Simulation summary

ordered AlP$_{0.5}$As$_{0.5}$(100) in Pmn2$_{1}$, #31, 5.9 Å thick film by DFT-HSE06 => mean nearest-neighbor separation 2.354 Å, film thickness t from the outermost nuclear positions 4.436 Å, minimum interatomic distance 2.298 Å
TaZr$_{2}$Ge$_{6}$ in C222, #21 by PET-MAD-S 1.6 (machine-learned potential) => frequency of the lowest Γ-point optical mode (negative values denote imaginary frequencies) 94.93 cm^-1
Sc$_{4}$La$_{2}$Ge$_{3}$O$_{2}$(101) in I4/mmm, #139, 12.6 Å thick film by optPBE-vdW => electron work function 2.94 eV
SrLa2RuO6 in R-3, neutral O vacancy, 30-atom cell, from the pure elements by DFT-r2SCAN => energy of formation 4.50 eV
SrMg2Sn4 in P-1 by DFT-r2SCAN => near-Fermi-level density of states (DOS, window half-width ≈ 0.4 eV) 0.364 states/eV per atom
KScTe2 in Cmcm by DFT-r2SCAN => atomic volume 32.7 Å3/atom
Bi$_{2}$Sc$_{2}$Sr$_{2}$S(100) in I4/mmm, #139, 12.2 Å thick film by DFT-PBEsol => specific surface energy 0.68 J m⁻²
CaGe2O5 in Pbam, P substituting for O (site 4 of 4), 1 in 20 by DFT-HSE06 => a-axis lattice constant 7.476 Å, lattice constant b 8.416 Å, lattice constant c 5.804 Å, mean dopant–neighbour distance over the 2 closest atoms 2.224 Å, volume change per atom 5.105 %
calcium hexafluorotitanate (CaTiF$_{6}$) in C2/m, #12, Sr-for-Ca substitution, 1-in-4 replacement by DD-r2SCANH (remark: doubtful: the cells may differ in a second way, such as a distortion that only some of them made, so their differences needn't come from the stated change) => theoretical max. energy gap near E$_{F}$ 11.15 eV, theoretical gap between the highest occupied and lowest unoccupied levels 11.15 eV
Nb$_{2}$TaHfC$_{4}$(11$\bar{2}$0) in R3m, #160, 4.8 Å thick film by DFT-PBEsol => near-Fermi-level density of states (DOS, window half-width ≈ 0.2 eV) 0.611 states/eV per atom
AuV in P4/nmm, #129, neutral vacancy on the vanadium sublattice, V-rich limit, 32-atom supercell by r2SCAN+rVV10 => energy of formation 1.47 eV
NiSeO3 in Pnma, (100) surface, 5.8 Å film by PBEsol+DMFT (remark: not the ground state) => largest persistent d-electron local moment in the paramagnet 1.894 μB, maximum instantaneous local moment of a d shell 1.925 μB